{"formula": "amorphous In-Ga mixed oxide with a molar In-to-Ga ratio of 3:1", "case": "O atom (bonded to 2 In and 1 Ga; 3.67 Å from the defect) at interstitial H (charge +1; as a hydroxyl; nearest metals Ga at 2.5 Å, In at 2.7 Å, Ga at 2.9 Å, Ga at 3.2 Å and In at 3.2 Å)", "xc": "r2SCAN meta-GGA", "remark": "not checked against measurements; a learned potential made the glass; without the cell's charged background, about 0.2 eV higher per unit of positive charge; with the core hole its sign may differ", "initial-state oxygen 1s core-electron binding energy minus its mean value in the film without defects [eV]": 0.50, "initial-state oxygen 1s core-electron binding energy minus that of the same atom without the defect [eV]": 0.02}
{"formula": "hexagonal AlN", "sg": "P6₃mc", "case": "wurtzite structure, under a constant hydrostatic pressure of 8 GPa, in tension along [2-1-10], other stresses relaxed, stress and strain counted from the hydrostatic state", "xc": "r2SCAN meta-GGA", "remark": "not checked against measurements", "theoretical tensile strength, taken at the first true-stress peak [GPa]": 32.6, "engineering strain corresponding to the ideal tensile strength [%]": 14.4}
{"formula": "two-dimensional MoS₂ monolayer", "case": "one impact of a neutral 25 eV Ar atom, incident along the normal, on a line that passes 0.98 Å from S at the top and 1.12 Å from Mo 1.6 Å below the top, slab at 0 K, depths below the host's highest atom, negative above it", "xc": "r2SCAN molecular dynamics", "remark": "one trajectory, not a mean", "ΔE_pot at 1.2 fs [eV]": -0.02, "ΔE_pot at 7.1 fs [eV]": 0.09, "ΔE_pot at 13.1 fs [eV]": 1.02, "ΔE_pot at 19.3 fs [eV]": 4.88, "ΔE_pot at 26.6 fs [eV]": 10.95, "ΔE_pot at 39.6 fs [eV]": 17.08}
{"formula": "non-crystalline SiO₂", "case": "reaction Si-O + HCl → Si-Cl + H-O of one molecule with one Si-O bond, at one 1.62 Å bond picked as typical, with the attacked Si bonded to 4 O, and the leaving O to 2 Si at an angle of 142° to the bond", "xc": "PBE0-D3(BJ) on r2SCAN+rVV10 geometries", "remark": "the same calculation in r2SCAN+rVV10 missed its lab check on reaction energies; a learned potential made the glass", "reaction energy relative to the gas-phase molecule and the pristine glass (negative = exothermic) [eV]": 1.26}
{"formula": "β-Si₃N₄(0001) termination carrying 6.0 NH₂ + 6.0 NH per nm²", "case": "N atom (in Cl3H3MoN2; bonded to 2 H and N; accepting an H bond from N, donating an H bond to Cl) of the adsorbed product of the step N-MoCl4* + N2H4 → N-MoCl3(NHNH2)* + HCl (earlier: MoCl5 binds at N-H and loses Cl as HCl), coverage 0.67 per nm²", "xc": "HSE06 ΔSCF on r2SCAN+rVV10 geometries", "remark": "its lab check passed, but had no case like this; the product may have lower forms", "nitrogen 1s ionisation energy referred to the adsorbate-free surface's vacuum level after calibration against a single measured line [eV]": 403.32, "binding energy offset of the nitrogen 1s photoemission peak from the substrate's own peak [eV]": 2.89}
{"formula": "reaction C₂F₅CH₂OH(g) → C₂F₅(g) + CH₂OH(g)", "case": "parent molecule: 2,2,3,3,3-pentafluoro-1-propanol", "xc": "ωB97M-V//ωB97X-D3(BJ)", "remark": "not checked against measurements", "bond strength (BDE, 0 K) [eV]": 3.95}
{"formula": "gaseous ReF3⁻", "case": "quartet, anion of: rhenium trifluoride", "xc": "ωB97X-D3(BJ)", "harmonic vibrational frequency of mode 1 of 6 (ascending order) [cm⁻¹]": 94, "harmonic vibrational frequency of mode 2 of 6 (ascending order) [cm⁻¹]": 175, "harmonic vibrational frequency of mode 3 of 6 (ascending order) [cm⁻¹]": 252, "harmonic vibrational frequency of mode 4 of 6 (ascending order) [cm⁻¹]": 544, "harmonic vibrational frequency of mode 5 of 6 (ascending order) [cm⁻¹]": 574, "harmonic vibrational frequency of mode 6 of 6 (ascending order) [cm⁻¹]": 601}
{"formula": "F⁺ fragment ion production via e⁻ + TiF(OH)₂ → Ti(OH)₂ + F⁺ + 2e⁻ in the gas phase", "xc": "r2SCAN-D4//ωB97X-D3(BJ)", "remark": "not checked against measurements", "thermochemical threshold E_th(0 K) [eV]": 23.99}
{"formula": "bare Co(0001)", "case": "surface Co atom (bonded to H and 9 Co; level with the adsorbate-free surface's top heavy atom; one of 2 alike) beside reacted SiH4 (split into SiH3 (on Co) and H (on Co)), coverage 1.19 per nm²", "xc": "r2SCAN ΔSCF on r2SCAN+rVV10 geometries", "remark": "its lab check passed, but had no case like this; its calibration, in a metal, may not carry over; other products may be lower; about the mean of a spin-split line", "Co 2p3/2 XPS peak position on a Fermi-referenced binding-energy scale calibrated with one measured line [eV]": 778.38}
{"formula": "tetragonal Hf₀.₅Zr₀.₅O₂:Ce (P42/nmc, Ce at 6.25% of cations)", "case": "clamped to the polar phase's (001) plane at -2% biaxial strain, in its own lowest orientation, one quasi-random Hf15Zr15Ce2O64 cell", "xc": "DFT (PBEsol)", "remark": "not checked against measurements", "orientationally averaged ε_∞": 5.58}
{"formula": "amorphous In-Ga-Zn oxide (In:Ga:Zn = 4:1:1)", "case": "In atom (with a share of the trapped electrons; neighbours O at 2.15, 2.20, 2.26, 2.37 and 2.51 Å; nearest metal Ga at 2.81 Å; 1.71 Å from the defect) at an O vacancy holding one H (charge -1; as H on metal; the missing O was bonded to 3 In and 1 Zn; nearest metals Ga at 1.7 Å, In at 1.7 Å, In at 2.5 Å, In at 2.9 Å and Zn at 3.2 Å)", "xc": "HSE06 on r2SCAN geometries", "remark": "such values missed their lab check, which had only other elements; a learned potential made the glass; metals trap two of the electrons, and in HSE06 such forms are almost never as stable as charge +1", "nuclear quadrupole interaction constant C_Q(¹¹⁵In) [MHz]": -205, "electric field gradient asymmetry parameter": 0.31}
{"formula": "C", "sg": "Fd3̄m", "case": "ordered substitutional alloy with Ga occupying 1/16 of the C sites, neutral C15Ga cell of symmetry F-43m", "xc": "r2SCAN meta-GGA", "mean lattice parameter ⟨a⟩ (host-cell basis) [Å]": 3.711, "solute-induced change in volume ΔV per atom of gallium, referenced to the pure matrix [Å3]": 12.1}
{"formula": "insertion reaction In(CH₃)₃ + SiCl₂ → In(SiCl₂CH₃)(CH₃)₂ in the gas phase", "xc": "PW6B95-D3(BJ) on a saddle from the learned potential OrbMol-v2", "remark": "not checked against measurements; DFT didn't confirm this saddle", "singlet TS electronic energy with respect to the isolated reactants [kJ mol⁻¹]": -23.9}
{"formula": "gaseous MoOF⁻", "case": "triplet, anion of: fluorooxomolybdenum", "xc": "PBE0-D3(BJ)//ωB97X-D3(BJ)", "electronic energy difference E(quintet) − E(triplet) [eV]": 0.17}
{"formula": "the gas-phase dissociative ionization e⁻ + GeMe3(SMe) → GeMe2(SMe)⁺ + CH3 + 2 e⁻", "xc": "PBE0-D3(BJ)//ωB97X-D3(BJ)", "remark": "not checked against measurements", "thermochemical threshold E_th(0 K) [eV]": 9.38}
{"formula": "perovskite PbTiO3", "case": "(001) film at +2% biaxial strain, space group Amm2, pseudocubic axes a ≤ b", "xc": "PBEsol on r2SCAN+rVV10 geometries", "remark": "not checked against measurements", "average Born effective charge of Pb along the a axis [e]": 3.68, "⟨Z*_bb⟩ of Pb [e]": 3.68, "average dynamical effective charge of lead in the c direction [e]": 3.76, "average Born effective charge of Ti along the a axis [e]": 5.51, "⟨Z*_bb⟩ of Ti [e]": 5.51, "average dynamical effective charge of titanium in the c direction [e]": 6.28}
{"formula": "gas-phase dissociative electron attachment e⁻ + TeHMe → TeH⁻ + CH3", "xc": "CCSD(T)//ωB97X-D3(BJ)", "remark": "not checked against measurements", "thermochemical threshold E_th(0 K) [eV]": 0.17}
{"formula": "a-InGaZnO (In:Ga:Zn = 4:2:3)", "case": "O atom (bonded to 4 Zn; 3.35 Å from the defect) at an O vacancy holding one H (charge +1; as H on metal; the missing O was bonded to 1 In, 1 Ga and 2 Zn; nearest metals Zn at 1.9 Å, Zn at 2.0 Å, Ga at 2.9 Å, Ga at 3.0 Å and In at 3.7 Å)", "xc": "HSE06 on r2SCAN geometries", "remark": "such values missed their lab check; a learned potential made the glass; includes a lasting rearrangement of the glass", "¹⁷O QCC (C_Q) [MHz]": -1.45}
{"formula": "TiN(100) (clean surface)", "case": "C atom (bonded to H, C and N, and to Ti of the surface; one of 2 alike) of intact adsorbed pyridine, coverage 0.86 per nm²", "xc": "r2SCAN on r2SCAN+rVV10 geometries", "net Bader charge of the carbon atom in the ground state [e]": 0.32, "Bader charge on C in the core-hole state, including the charge of the hole [e]": -0.89, "Bader electron gain ΔN of the adsorbate in response to core ionization (overestimates the transferred charge)": 0.71}
{"formula": "monoclinic HfZrO₄", "sg": "Pc", "case": "La incorporated on the Zr sublattice (LaZr), polar orthorhombic phase, Hf and Zr in alternate (001) planes, charge +1, spin 1, about C1 symmetry, nucleus: Zr with 7 O at 2.02 to 2.28 Å, 6.76 Å from the atom with the most spin", "xc": "r2SCAN on HSE06 geometries", "remark": "a lower, rearranged state exists; the defect's images may have set the spin's place; the isotropic part is numerically unsure by about 3 MHz; the isotropic part lacks core polarization; in a test radical the isotropic part was over 25% off the all-electron value", "a_iso(⁹¹Zr) [MHz]": 6.49}
{"formula": "dissociation of adsorbed SiHBr into SiBr* and H* on Si-terminated C54 TiSi₂(111)", "xc": "rev-vdW-DF2", "remark": "this method missed its lab check", "activation energy from the adsorbed reactant [eV]": 0.51}
{"formula": "dissociation of adsorbed Al(C₂H₅)(acac) into adsorbed Al(C₂H₅) and adsorbed acac on Al/Ir-terminated IrAl(110)", "case": "acac: acetylacetonate", "xc": "rev-vdW-DF2", "remark": "this method puts whole depositions too far uphill", "reaction energy at infinite separation of the adsorbed species [eV]": 0.88}
{"formula": "TiCl₄ on Si₀.₅Ge₀.₅(100)-(2×1):Cl, one Cl on every dimer atom", "case": "coverage 0.82 per nm², intact", "xc": "RPA@PBEsol//r2SCAN+rVV10", "remark": "not checked against measurements; one random arrangement of the alloy", "binding energy to the surface (negative if bound) [eV]": -0.27}
{"formula": "amorphous HfO₂ film surface with an areal OH density of 6.7/nm²", "case": "reaction MoF6 → MoF5* + F* (with one of the surface's O pulled off it and onto the Mo in the product's settled form), 1.19 nm² cell", "xc": "optB88-vdW//r2SCAN+rVV10", "remark": "r2SCAN+rVV10 missed its lab check on barriers; a higher saddle may lie on the way; includes a rearrangement of the surface; one patch of a glass that a learned potential made; other bonds change too", "energy barrier with respect to the adsorbed state [eV]": 0.56}